Calculated properties

We ran transition-state theory on CCSD(T)//ωB97M-V on the gas-phase reaction Y(OMe)3 + NH3 → Y(NH2)(OMe)2 + MeOH (remark: not checked against measurements; the saddle lies below the separated products; the reactants first form a complex; the barrier from the reactants' complex may be much higher) and found that its log10(k′/s⁻¹), with k′ the pseudo-first-order rate constant at 100 Pa co-reactant and 200 °C is -1.1, its log10(k′/s⁻¹), with k′ the pseudo-first-order rate constant at 100 Pa co-reactant and 300 °C is 0.5 and its log10(k′/s⁻¹), with k′ the pseudo-first-order rate constant at 100 Pa co-reactant and 400 °C is 1.6.
We ran harmonic transition-state theory on r2SCAN+rVV10//rev-vdW-DF2 on the reaction SiH2Cl2* → SiHCl2* + H* on Si-terminated C54-TiSi2(111) precovered with 3.9 (Cp) per nm² (1.82 nm² cell) (remark: the same calculation in rev-vdW-DF2 missed its lab check on clean surfaces' barriers; the layer has a lower arrangement that the search missed; the barrier may be too high, as the path starts above the reactants' lowest state; the surface itself rearranges; the layer rearranges into a higher form than its reference, and a lower one may exist; the saddle is mainly another motion than the bond's breaking) and found that its log10 of the rate constant of the forward reaction in s⁻¹ at 200 °C is -0.2, its log10 of the rate constant of the forward reaction in s⁻¹ at 300 °C is 1.8, its log10 of the rate constant of the forward reaction in s⁻¹ at 400 °C is 3.1 and its log10(reaction probability per collision from the gas) at 300 °C, site blocking by the layer ignored is -11.2.
When the isolated In adatom on Au(111) at an A step (square microfacet) is calculated with transition-state theory on PBEsol with r2SCAN+rVV10's prefactor (remark: the same calculation in r2SCAN+rVV10 missed its lab check on barriers), the Γ_edge per path for hops along the step foot at 25 °C is 1.8e+07 s⁻¹, the Γ_edge per path for hops along the step foot at 100 °C is 2e+08 s⁻¹, the Γ_edge per path for hops along the step foot at 250 °C is 3.1e+09 s⁻¹ and the Γ_edge per path for hops along the step foot at 400 °C is 1.4e+10 s⁻¹.
When an O atom (neighbours Zn at 1.86 Å (which has 4 O), In at 2.08 Å (6 O), In at 2.14 Å (4 O); 2.7 Å from the defect) at an O vacancy (charge 0; the missing O was bonded to 2 In, 1 Ga and 1 Zn; nearest metals In at 1.4 Å, Ga at 1.7 Å, In at 2.5 Å, Zn at 2.6 Å and In at 3.5 Å) in amorphous In-Ga-Zn oxide (In:Ga:Zn = 10:1:1) is calculated with r2SCAN ΔSCF (remark: not checked against measurements; a learned potential made the glass), the O 1s XPS binding energy shift vs. the mean over O atoms in the defect-free film is -0.45 eV.
We ran harmonic transition-state theory on RPBE//rev-vdW-DF2 on the reaction HfCpN* → Hf(Cp)* + N* on Hf/N-terminated HfN(100) and found that its log10 of the rate constant of the forward reaction in s⁻¹ at 200 °C is -13.8, its log10 of the rate constant of the forward reaction in s⁻¹ at 300 °C is -9.2, its log10 of the rate constant of the forward reaction in s⁻¹ at 400 °C is -5.9 and its log10 of the reverse rate constant in s⁻¹ at 300 °C, per site at unit coverages is 9.6.
We ran DFT-r2SCAN on vacancy-mediated Hf diffusion in tungsten monocarbide (WC) (P-6m2) (replacing tungsten, with a tungsten-site vacancy as its partner) and found that its QB(Hf, TS) from Bader charge analysis is 1.93 e, its magnetic moment of Hf at the transition state is 0 μB, its defect relaxation volume in the saddle-point configuration is 4.6 Å³, its shortest Hf-C interatomic distance at the saddle point is 2.22 Å and its shortest Hf-W interatomic distance at the saddle point is 2.85 Å.
When an O atom (bonded to 4 In; 2.72 Å from the defect) at an O vacancy with one H 3.2 Å away (charge -1; as H on metal; the missing O was bonded to 4 In; the metals nearest to the vacant site are In at 1.8 Å, In at 1.8 Å, In at 2.4 Å, In at 3.8 Å and In at 3.8 Å) in amorphous oxide of In and Ga in the atomic ratio 3:1 is calculated with DFT-r2SCAN (remark: such values missed their lab check; a learned potential made the glass; metals trap two of the electrons, and in HSE06 such forms are almost never as stable as charge +1), the C_Q(¹⁷O) is 0.76 MHz and the quadrupole asymmetry parameter η is 0.83.
We ran harmonic transition-state theory on RPBE//rev-vdW-DF2 on the reaction Al(acac)I2* → Al(acac)I* + I* on Al-terminated Ni2Al3(10-11) (acac: acetylacetonate) (remark: no saddle, as the path falls straight to the products) and found that its log10 of the rate constant of the forward reaction in s⁻¹ at 200 °C is 12.3, its log10 of the rate constant of the forward reaction in s⁻¹ at 300 °C is 12.3, its log10 of the rate constant of the forward reaction in s⁻¹ at 400 °C is 12.3, its log10 of the reverse rate constant in s⁻¹ at 300 °C, per site at unit coverages is 6.4 and its reactive sticking coefficient at 300 °C (log10) is -0.2.
We ran DFT-r2SCAN on a SnS-type single-layer SnSiSeTe (top sublayer Si + Te, bottom sublayer Sn + Se) (coherent polarization reversal at fixed lattice) (remark: not checked against measurements; the gap closes away from the polar form, so it's sensitive to the k-mesh) and found that its polarization switching barrier is 228.89 meV per 4-atom cell.
When a metal with a share of the trapped electrons at an O vacancy holding one H (charge -1; with two electrons trapped on metals) in amorphous In-Ga-Zn oxide (In:Ga:Zn = 2:1:3) is calculated with LAK ΔSCF on r2SCAN geometries (remark: not checked against measurements; a learned potential made the glass; most sites may ionize in a larger cell; some sites include a lasting rearrangement of the glass; most sites are probably less stable than at charge +1), the 1σ of the Ga 2p CLS (N = 6 sites with Ga as that atom) is 0.27 eV.
We ran ωB97M-V//ωB97X-D3(BJ) on the reactant complex of the gas-phase protolysis Ir(acac)3 + CH3OH → Ir(CH3O)(acac)2 + Hacac (singlet; Hacac: acetylacetone (enol), acac: acetylacetonate) (remark: not checked against measurements) and found that its H − H(separated reactants) at 298 K is -36.9 kJ mol⁻¹.
We ran r2SCAN + T-matrix and Boltzmann transport on B on Se's site in zinc-blende ZnSe (F-43m) (charge -1, 2 unpaired electrons, no free-carrier scattering, 1e20 defects/cm³) (remark: this method missed its lab check on dopants that give free carriers; leaves out scattering by the defect's spin or reorientation) and found that its average phonon-defect relaxation rate 1/τ at 0.5 THz, mass mismatch only is 0.018 ns⁻¹, its average phonon-defect relaxation rate 1/τ at 1 THz, mass mismatch only is 0.31 ns⁻¹, its average phonon-defect relaxation rate 1/τ at 1.5 THz, mass mismatch only is 1.8 ns⁻¹, its average phonon-defect relaxation rate 1/τ at 2 THz, mass mismatch only is 8.0 ns⁻¹ and its average phonon-defect relaxation rate 1/τ at 3 THz, mass mismatch only is 27 ns⁻¹.
We ran r2SCAN+rVV10 on the etch step (*Si)(*SiH)2Si• + ClF3(g) → (*Si)(*SiH)2SiF + ClF2(g) (the dangling bond taking F from ClF3) on Si(110) surface with each topmost Si atom bonded to one H atom (in-plane cell area of 1.25 nm²) (remark: this method missed its lab check on barriers; no saddle was found; semilocal DFT tends to lower or remove radicals' barriers) and found that its reaction barrier relative to the initial structure of the pathway is 0.00 eV.
We ran detailed balance with unit sticking on r2SCAN+rVV10//rev-vdW-DF2 on surface-bound Si(CH3)3(OC(CH3)(CHC(CH3)(O))) on Pt(111) (remark: the same calculation in rev-vdW-DF2 missed its lab check on binding energies) and found that its desorption rate constant at 200 °C, log10(k/s⁻¹) is -4.2, its desorption rate constant at 300 °C, log10(k/s⁻¹) is 0.1 and its desorption rate constant at 400 °C, log10(k/s⁻¹) is 3.0.
We ran optB88-vdW on rev-vdW-DF2 geometries on an ordered monolayer of the silanetriol C10H7F17O3Si (O-H* + R-Si(OH)3 → O-Si(OH)2R* + H2O, R = 1H,1H,2H,2H-perfluorodecyl) on hydroxylated rutile SnO2(110), with 4.7 terminal OH and 4.7 bridging OH per nm² (remark: this kind of calculation missed its lab check; sensitive to the slab's thickness; the silanes aren't cross-linked) and found that its coverage Γ with the lowest energy per adsorbed molecule (2.33 or 3.11) is 3.11 molecules/nm².
We ran DFT-r2SCAN on the vacancy-N pair (V_{Al}–N_{O}) in rhombohedral lanthanum aluminium oxide (q = +2, point group C1) and found that its average distance between the defect N atom and 2 neighboring O atoms is 1.267 Å and its total spin magnetic moment is 0 μB.